{"formula": "Th diffusion along the coincident-site Ir(111)/TaN(0001) heterointerface (N-terminated, WC-type TaN)", "case": "near-coincidence 16:13 cell, rotated through 13.9°, TaN layer under 2.7% and 2.7% in-plane strain", "xc": "r2SCAN", "remark": "this method missed its lab check; an idealized interface", "migration barrier of the Th interstitial or interstitialcy (along [1-21]) [eV]": 3.08}